First-principles data

We ran DFT (PBEsol) on Cd3Mg3S5Se [P3m1] and found that its formation energy is -0.98 eV atom⁻¹.
We ran DFT (PBE) on Zn2SeTe [R3m] (-3% biaxial strain in the (0001) plane) and found that its unit-cell edge length a is 4.093 Å, its lattice parameter c is 21.03 Å, its calculated density is 5.508 g/cm^3, its avg. NN distance rNN is 2.508 Å, its distance from tellurium to the closest atom in its first coordination shell is 2.590 Å and its longest Te–X distance (X = first-shell neighbor) is 2.665 Å.